DFT results

cristobalite-type AlPO4 in I-4, (100) surface, 7.6 Å film | DFT-PBE | γ_surf 1.10 J/m²